| formula | space group | functional | G-modulus [GPa] | Young's modulus (Y) [GPa] | Poisson's ratio ν | D_calc [g/cc] | B [GPa] | universal anisotropy index A^U |
|---|---|---|---|---|---|---|---|---|
| La2 Si3 Zn1 | P-6m2 | r²SCAN | 56.9 | 139 | 0.22 | 5.39 | 81.8 | 0.09 |